DFT results

Crystal; System; Theory; Remark; Δn_s in the atomic sphere relative to the same atom without the defect
a-In–Ga–Zn–O with cation ratio In:Ga:Zn = 1:3:6; "Zn atom (with a share of the trapped electrons; neighbours O at 1.95, 2.01 and 2.04 Å; nearest metal In at 2.60 Å; 4.8 Å from the defect) at interstitial H (charge -1; as a hydroxyl; nearest metals Ga at 2.5 Å, Zn at 2.7 Å, Ga at 2.8 Å, Zn at 2.9 Å and In at 2.9 Å)"; r²SCAN; "a learned potential made the glass; metals trap two of the electrons, and in HSE06 such forms are almost never as stable as charge +1; includes a lasting rearrangement of the glass"; 0.06
a-GaZnO (Ga:Zn = 5:1); "Zn atom (with a share of the trapped electrons; neighbours O at 1.93, 2.00 and 2.12 Å; nearest metal Ga at 2.58 Å; 1.67 Å from the defect) at an O vacancy with one H 2.4 Å away (charge -1; as H on metal; the missing O was bonded to 2 Ga and 1 Zn; the metals nearest to the vacant site are Ga at 1.5 Å, Zn at 1.7 Å, Ga at 2.1 Å, Ga at 2.6 Å and Ga at 2.9 Å)"; r²SCAN; "a learned potential made the glass; metals trap two of the electrons"; 0.06